With HSE06 on r2SCAN geometries, we obtain for an O atom (bonded to 1 In and 3 Zn; 2.59 Å from the defect) at an O vacancy (charge 0; the missing O was bonded to 2 In, 1 Ga and 1 Zn; nearest metals In at 2.1 Å, Zn at 2.2 Å, In at 2.3 Å, Ga at 2.4 Å and Zn at 3.3 Å) in amorphous InGaZnO$_4$ (remark: such values missed their lab check; a learned potential made the glass) a ¹⁷O NMR quadrupolar coupling parameter C_Q of -2.00 MHz.